beta-Si3N4 [P63/m], As on Si's site, net spin 1 μB at charge 0 and 0 μB at charge -1, in a metastable form at charge 0 / hybrid DFT (HSE06) (remark: it has rearranged away from the named sites; one charge is never the lowest (negative U); such barriers missed their lab check, and real ones can be far lower) / classical activation energy for electron capture at charge 0, from the CC diagram 2.39 eV / hole capture barrier from Marcus theory (initial charge state -1) 0.18 eV
monoclinic HfO$_{2}$ [P2$_{1}$/c], Fe dopant on a Hf site (Fe$_\text{Hf}$), net spin moment: 5 μB for charge -1, 4 μB for charge -2 / HISS (remark: the host also self-traps holes; such barriers missed their lab check, and real ones can be far lower) / classical activation energy for hole capture at charge -2, from the CC diagram 2.08 eV / hole capture barrier from Marcus theory (initial charge state -2) 1.87 eV
InGaZnO$_{4}$ [P2/m], Mg dopant on a Zn site paired with an O vacancy (Mg$_\text{Zn}$–V$_\text{O}$), ordered cations, at the O site with nearest neighbours 3 In + 1 Zn (d$_{avg}$ = 2.12 Å), spin moment 0 μB in the +2 charge state and 1 μB in the +1 charge state / DFT (r2SCAN) (remark: one charge is never the lowest (negative U); the pair isn't bound at some charges; such barriers missed their lab check, and real ones can be far lower) / classical activation energy for hole capture at charge +1, from the CC diagram 0.14 eV
4H-SiC [P6$_{3}$mc], Co dopant on a Si site (Co$_\text{Si}$), h configuration on the Si sublattice, M(q = 0) = 3 μ_B, M(q = -1) = 4 μ_B, with the q = 0 state metastable / HISS (remark: the spin is unsure; from an extrapolated curve; such barriers missed their lab check, and real ones can be far lower) / classical activation energy for hole capture at charge -1, from the CC diagram 0.46 eV
α-quartz SiO$_{2}$ [P3$_{2}$21], Cr dopant on a Si site (Cr$_\text{Si}$), net spin moment: 1 μB for charge +1, 2 μB for charge 0 / DD-r2SCAN (remark: from an extrapolated curve; such barriers missed their lab check, and real ones can be far lower) / classical activation energy for hole capture at charge 0, from the CC diagram 0.25 eV
diamond cubic Si [Fd-3m], Ga on Si's site next to Pt on Si's site, net spin 0 μB at charge +1 and 1 μB at charge 0 / DD-r2SCAN (remark: from an extrapolated curve; such barriers missed their lab check, and real ones can be far lower) / classical activation energy for electron capture at charge +1, from the CC diagram 0.77 eV / classical activation energy for hole capture at charge 0, from the CC diagram 0.26 eV
α-GaN, Ga antisite on the N site (Ga$_\text{N}$), total spin moment of 1 μB in the +3 charge state and 2 μB in the +2 charge state, with a metastable structure in the +2 charge state / HISS (remark: one charge is never the lowest (negative U); one vibration describes it poorly; from an extrapolated curve; such barriers missed their lab check, and real ones can be far lower) / classical activation energy for electron capture at charge +3, from the CC diagram 0.59 eV